Computed values

| Formula | Symmetry | System | Functional | Result | experimental value |
|---|---|---|---|---|---|
| Hf$_{25}$Te$_{52}$ | R$\bar{3}$ | - | rev-vdW-DF2 | theoretical density 7.78 g cm⁻³; decomposition energy ΔE$_{d}$ (compound minus competing phases) 33 meV/atom; electronic DOS g(E$_{F}$) 0.34 per eV per atom | - |
| AlCoFe$_{15}$Lu$_{10}$Mo$_{3}$ | R3m | - | r²SCAN | theoretical density 10.03 g cm⁻³; decomposition energy ΔE$_{d}$ (compound minus competing phases) 34 meV/atom; E$_{coh}$ 4.68 eV/atom; electronic DOS g(E$_{F}$) 0.67 per eV per atom | - |
| La$_{2}$Ni$_{2}$Te$_{5}$ | C2/m | - | r2SCAN+rVV10 | theoretical density 7.07 g cm⁻³; decomposition energy ΔE$_{d}$ (compound minus competing phases) 56 meV/atom; E$_{coh}$ 4.51 eV/atom; electronic DOS g(E$_{F}$) 0.40 per eV per atom | - |
| Cu$_{2}$NiO$_{3}$ | Pmmn | - | r2SCAN+U+rVV10 | theoretical density 6.73 g cm⁻³; decomposition energy ΔE$_{d}$ (compound minus competing phases) 29 meV/atom | - |
| Co$_{4}$Si$_{3}$ | P2$_{1}$ | - | r²SCAN | theoretical density 7.14 g cm⁻³; decomposition energy ΔE$_{d}$ (compound minus competing phases) 34 meV/atom; E$_{coh}$ 5.08 eV/atom; electronic DOS g(E$_{F}$) 0.28 per eV per atom | - |
| Cu$_{3}$La$_{2}$O$_{7}$Sr | Pbam | - | r2SCAN+U | theoretical density 6.68 g cm⁻³; decomposition energy ΔE$_{d}$ (compound minus competing phases) 19 meV/atom | - |
| Y2Pt3Si | Cm | - | r²SCAN | theoretical density 11.42 g cm⁻³; decomposition energy ΔE$_{d}$ (compound minus competing phases) 51 meV/atom; E$_{coh}$ 6.24 eV/atom; electronic DOS g(E$_{F}$) 0.68 per eV per atom | - |
| Ge$_{6}$Rh$_{7}$Y$_{4}$ | I4/mmm | - | r²SCAN | theoretical density 8.29 g cm⁻³; decomposition energy ΔE$_{d}$ (compound minus competing phases) 66 meV/atom; E$_{coh}$ 5.51 eV/atom; electronic DOS g(E$_{F}$) 0.39 per eV per atom | - |
| SrMnAsF | P4/nmm | - | r2SCAN+U | theoretical density 4.92 g cm⁻³ | - |
| Bi2GeSe5 | P-3m1 | - | r2SCAN+rVV10 | theoretical density 6.36 g cm⁻³; decomposition energy ΔE$_{d}$ (compound minus competing phases) 160 meV/atom; E$_{coh}$ 3.06 eV/atom; electronic DOS g(E$_{F}$) 0.17 per eV per atom | - |
| F$_{7}$FeSe | Cmc2$_{1}$ | - | r2SCAN+U | theoretical density 3.42 g cm⁻³; decomposition energy ΔE$_{d}$ (compound minus competing phases) 17 meV/atom | - |
| tetragonal LiO$_{2}$Y | - | - | r²SCAN | theoretical density 4.16 g cm⁻³; decomposition energy ΔE$_{d}$ (compound minus competing phases) 32 meV/atom; E$_{coh}$ 5.99 eV/atom | LiO2Y (phase not stated): density 4.12 g/cm³ |
| Cu$_{3}$FeO$_{5}$Sr$_{2}$ | Cmcm | - | r2SCAN+U | theoretical density 4.90 g cm⁻³; decomposition energy ΔE$_{d}$ (compound minus competing phases) 200 meV/atom | - |
| CTi$_{4}$ | R$\bar{3}$m | non-spin-polarized | r²SCAN | theoretical density 4.52 g cm⁻³; E$_{coh}$ 5.69 eV/atom; electronic DOS g(E$_{F}$) 0.719 per eV per atom | - |
| CoF$_{6}$Zn$_{2}$ | R$\bar{3}$m | - | r2SCAN+U | theoretical density 4.59 g cm⁻³; decomposition energy ΔE$_{d}$ (compound minus competing phases) 90 meV/atom | - |
| As$_{4}$Ca$_{4}$Hf | R3 | - | r²SCAN | theoretical density 4.77 g cm⁻³; decomposition energy ΔE$_{d}$ (compound minus competing phases) 105 meV/atom; E$_{coh}$ 4.17 eV/atom | - |
| AlNS$_{2}$Ti | P$\bar{3}$m1 | - | r2SCAN+rVV10 | theoretical density 3.33 g cm⁻³; decomposition energy ΔE$_{d}$ (compound minus competing phases) 64 meV/atom; E$_{coh}$ 5.44 eV/atom; electronic DOS g(E$_{F}$) 0.07 per eV per atom | - |
| ZnGa2TiO6 | R-3m | - | r²SCAN | theoretical density 4.88 g cm⁻³; decomposition energy ΔE$_{d}$ (compound minus competing phases) 181 meV/atom; E$_{coh}$ 5.11 eV/atom | - |
| LaSbTe$_{3}$ | Ama2 | - | r2SCAN+rVV10 | theoretical density 6.69 g cm⁻³; decomposition energy ΔE$_{d}$ (compound minus competing phases) 31 meV/atom; E$_{coh}$ 3.90 eV/atom; electronic DOS g(E$_{F}$) 0.22 per eV per atom | - |
| Co$_{2}$Fe$_{2}$Si$_{2}$Zr | Pnnm | - | r²SCAN | theoretical density 6.85 g cm⁻³; decomposition energy ΔE$_{d}$ (compound minus competing phases) 61 meV/atom; E$_{coh}$ 5.32 eV/atom; electronic DOS g(E$_{F}$) 0.48 per eV per atom | - |
| F$_{6}$FeMn | P2$_{1}$/c | - | r2SCAN+U | theoretical density 3.67 g cm⁻³; decomposition energy ΔE$_{d}$ (compound minus competing phases) 3 meV/atom | - |
| O$_{35}$Zn$_{36}$ | P3m1 | non-spin-polarized | r²SCAN | theoretical density 5.76 g cm⁻³; E$_{coh}$ 3.75 eV/atom | - |
| HfInS$_{5}$Sb | P2$_{1}$/m | - | r2SCAN+rVV10 | theoretical density 4.63 g cm⁻³; decomposition energy ΔE$_{d}$ (compound minus competing phases) 55 meV/atom; E$_{coh}$ 4.41 eV/atom | - |
| CsCl-type nickel monoaluminide | - | - | r²SCAN | theoretical density 6.06 g cm⁻³; decomposition energy ΔE$_{d}$ (compound minus competing phases) -57 meV/atom; E$_{coh}$ 4.80 eV/atom; electronic DOS g(E$_{F}$) 0.39 per eV per atom | density 5.9 g/cm³ (B2) |